First-principles data

When chalcopyrite zinc tin antimonide (4 GPa) is calculated with optB88-vdW, the volume is 30.3 Å^3/atom.
We ran PBEsol on trigonal Na2HgCl3 (space group P-3m1) and found that its volume is 23.5 Å^3/atom.
When trigonal Ga2AlP2N (space group P3m1) (-0.5% (11-20) biaxial strain) is calculated with PBEsol, the volume is 17.0 Å^3/atom.
We ran PET-MAD-S 1.6 (machine-learned potential) on VCrH (space group Cm) (+3% biaxial strain in the (001) plane) and found that its volume is 9.2 Å^3/atom.